Calculated properties

We ran DFT-r2SCAN on monoclinic N8Sc5Ta2 (C2/m, No. 12) and found that its cell volume per atom is 12 Å³/atom.